When PtAl2 (space group Fm-3m) (fluorite-type structure, in biaxial tension in (111), equal strains in the plane, free along its normal) is calculated with PBEsol, the average biaxial true stress at 0.8% equibiaxial strain is 1.56 GPa, the average biaxial true stress at 2% equibiaxial strain is 3.77 GPa, the average biaxial true stress at 4% equibiaxial strain is 7.59 GPa and the average biaxial true stress at 6% equibiaxial strain is 11.1 GPa.

We ran r2SCAN on r2SCAN+rVV10 geometries on a surface O atom (bonded to 2 Al, and to Sb of the adsorbate; accepting an H bond from O; level with the adsorbate-free surface's top heavy atom) beside the adsorbed product of the step O-H* + Sb(OEt)3 → O-Sb(OEt)2* + EtOH on hydroxyl-covered (0001) face of alpha-Al<sub>2</sub>O<sub>3</sub> bearing 15.3 bridged OH groups per square nanometre (adsorbed at a surface density of 0.73 × 10¹⁴ per cm²) (remark: the product may have lower forms; less sure, as electrons probably drifted into a level that the hole pulls down) and found that its Bader charge of O with the core hole (hole charge included) is -0.87 e.

We ran DD-RSH-CAM on the Ni<sub>i</sub> defect in 3R-InSe (remark: a lower state may be missing; less sure for a partly filled d or f shell; this method missed its lab check) and found that its double donor level (2+/+) above E<sub>v</sub> is 1.16 eV and its double donor level (2+/+) below E<sub>c</sub> is 0.29 eV.

We ran LAK on r2SCAN geometries on an O atom (of a hydroxyl; neighbours In at 2.17 Å (which has 5 O), In at 2.30 Å (5 O), In at 2.36 Å (5 O); H at 0.970 Å; 0.97 Å from the defect) at two interstitial H from a split H2 (charge 0; as one H on metal and a hydroxyl; the metals nearest to either H are In at 1.8 Å, Zn at 2.3 Å, Zn at 2.4 Å, In at 2.8 Å and In at 2.8 Å) in a-InZnO (In:Zn = 5:1) (remark: such values missed their lab check; a learned potential made the glass) and found that its electric quadrupole coupling constant C_Q of the O-17 nucleus is -6.48 MHz and its quadrupolar asymmetry is 0.22.

We ran transition-state theory on r2SCAN+rVV10 with PBEsol's prefactor on an isolated Co adatom at the B-type step (triangular microfacet) on Zr(0001) (remark: this method missed its lab check on barriers; functionals disagree on its spin; the slab's magnetism may be an artefact) and found that its on-terrace surface-diffusion hopping rate per path at 25 °C is 2.6e+10 s⁻¹ and its on-terrace surface-diffusion hopping rate per path at 100 °C is 7.4e+10 s⁻¹.

We ran ωB97M-V/C-PCM//B3LYP-D4 on Ge-Ge bond cleavage in Ge(GeH<sub>3</sub>)(OH)<sub>2</sub>-GeH<sub>3</sub> (a cluster model of germanium) by HF<sub>2</sub>⁻ in aqueous solution (no added explicit waters, c(etchant) = 1 mol dm⁻³, via an associative pathway) (remark: this method missed its lab check; with so few waters the barrier may be far off; ωB97M-V's barriers for Ge and SiGe are far above those from measured etch rates) and found that its ΔG‡ at 25 °C (maximum rise in G from the reactants or any prior minimum) is 95.5 kJ mol⁻¹ and its base-10 logarithm of the per-bond Eyring rate in s⁻¹ at 25 °C and an etchant concentration of 1 mol L⁻¹ is -3.9.

When Cp adsorbed on Al-terminated NiAl(100) is calculated with rev-vdW-DF2, the total net Bader charge summed over the adsorbate atoms is -2.03 e, the adsorption-induced work function shift Δφ for a surface area of 1.0 nm² per adsorbate is -0.26 eV and the largest harmonic frequency of the adsorbed species is 3078 1/cm.

We ran r2SCAN on an In atom (bonded to 6 O at 2.12 to 2.33 Å) in a-In–Ga–Zn–O with cation ratio In:Ga:Zn = 2:1:2 (melt-quench model no. 5, without defects) (remark: such values missed their lab check, which had only other elements; a learned potential made the glass) and found that its ¹¹⁵In quadrupolar coupling constant C_Q is -200 MHz and its quadrupolar asymmetry is 0.47.

When N on Ge's site next to a vacancy of Ge in diamond-cubic Ge (space group Fd-3m) (at the measured lattice, charge -3, C3v symmetry, local vibrational mode: the only one, 2-fold degenerate) is calculated with r2SCAN (remark: a nearby empty level may soften the modes too much), the change in harmonic vibrational frequency on ¹⁵N labelling of the ¹⁴N atom of the defect is -16.9 1/cm.

When interstitial O in amorphous InGaZnO4 (cooled at 3 K/ps) is calculated with DD-PBE0 (remark: a learned potential made the glass; not checked against measurements; it may sooner change its charge at some sites; a lower hop is often missed), the standard deviation over sites of the lowest single-hop barrier (charge -2, the spare oxide ion moves on) is 0.36 eV.

We ran LAK on r2SCAN geometries on a Zn atom (bonded to 4 O; 3.91 Å from the defect) at interstitial H (charge -1; as H on metal; nearest metals Zn at 1.6 Å, In at 1.9 Å, Zn at 2.4 Å, Zn at 2.5 Å and Ga at 2.9 Å) in a-In–Ga–Zn–O with cation ratio In:Ga:Zn = 2:1:3 (remark: such values missed their lab check; a learned potential made the glass; usually not the lowest form at this charge) and found that its C_Q(⁶⁷Zn) is -13.6 MHz.

We ran r2SCAN on the H<sub>i</sub>-O<sub>i</sub> complex in monoclinic Ga<sub>2</sub>O<sub>3</sub> (spin state with total moment 1 μB for defect charge +2 and 0 μB for defect charge +1) (remark: the pair isn't bound at some charges; from an extrapolated curve; such barriers missed their lab check, and real ones can be far lower) and found that its non-radiative electron-capture barrier by Marcus theory, starting from charge state +2 is 0.51 eV.

When an O atom (bonded to 3 In and 1 Zn at 2.04 to 2.22 Å) in a-In–Ga–Zn–O with cation ratio In:Ga:Zn = 3:2:1 (melt-quench model no. 7, without defects) is calculated with HSE06 on r2SCAN geometries (remark: such values missed their lab check; a learned potential made the glass), the electric quadrupole coupling constant C_Q of the O-17 nucleus is 3.68 MHz.

We ran TASK on missing O atom near the interface of amorphous Al<sub>2</sub>O<sub>3</sub> with amorphous SiO<sub>2</sub> (a-Al<sub>2</sub>O<sub>3</sub> side of interface 1, d = 2.6 Å) (remark: one site in one model; a nearby site is lower; a lower state of another sort isn't counted; a lower structure may be missing; the same calculation in HSE06 missed its lab check) and found that its (+2/+1) charge transition level above the a-Al<sub>2</sub>O<sub>3</sub> VBM is 2.33 eV.

When interstitial Pd in rhombohedral YOF (space group R-3m) is calculated with r2SCAN with HSE06 band edges (remark: a lower state may be missing; less sure for a partly filled d or f shell; an unsure finite-size correction; the carriers may be the host's own; a charge may not be stable; the host's gap may be too narrow), the transition level (4+/3+) above E<sub>v</sub> is 1.01 eV and the transition level (4+/3+) below E<sub>c</sub> is 5.62 eV.

We ran rev-vdW-DF2 on the band of the C-H stretch of CH bonded to two C and Ru (5 modes per cell) at the reacting site after the step RuCp2 → Ru(C5H5)* + C5H5* on bare (111)-oriented Al (supercell cross-section 1.1 nm²) (remark: the product may have lower forms) and found that its mean bond distance of the stretching bonds is 1.090 Å.